## amorphous InGaZnO₄, O atom (neighbours Ga at 1.92 Å (which has 4 O), Ga at 2.12 Å (5 O), In at 2.16 Å (5 O), In at 2.22 Å (5 O); 3.6 Å from the defect) at interstitial H (charge -1; as H on metal; nearest metals Zn at 1.7 Å, In at 1.9 Å, Zn at 2.6 Å, Zn at 3.4 Å and Ga at 3.4 Å)
HSE06 on r²SCAN geometries results
remark: such values missed their lab check; a learned potential made the glass; usually not the lowest form at this charge
¹⁷O quadrupolar coupling constant C_Q: 3.06 MHz
asymmetry parameter of the nuclear quadrupole interaction: 0.34